DFT results

We ran HSE06 on the O-site N dopant in low-density a-InGaZnO4 (5.24 g/cc) (at an O site originally bonded to Ga at 1.82 Å, In at 2.15 Å, In at 2.19 Å) (remark: a learned potential made the glass; not checked against measurements, and a related check on crystals missed; one site in one model) and found that its O-vacancy filling reaction energy vs. ½N2 (q_empty = 0, q_filled = -1, E_F at CBM, favorable below zero) is 0.52 eV and its O-vacancy filling reaction energy vs. ½N2 (q_empty = +2, q_filled = -1, E_F at CBM, favorable below zero) is -0.39 eV.